According to ωB97X-D3(BJ) (ωB97X-V for some structures), the gas-phase oxidative addition MoCp(CO)(NO) + SiH2Cl2 → Mo(SiH2Cl)CpCl(CO)(NO) has a molar reaction entropy Δ_rS at T = 298 K and p = 1 bar of -183.9 J/(mol K) and a zero-point energy correction to the reaction enthalpy of 6.7 kJ mol⁻¹. At the TASK on r2SCAN geometries level, 3C-SiC (F-43m) at a substitutional Sb doping level of 4.5×10²⁰/cm³ (0.926% of Si sites) (neutral dopants on a regular lattice, r2SCAN cell of the dopant-free crystal, SOC off) (remark: not checked against measurements) shows a Fermi level position above the CBM (pristine host, same electron density, compensating jellium) of 0.325 eV.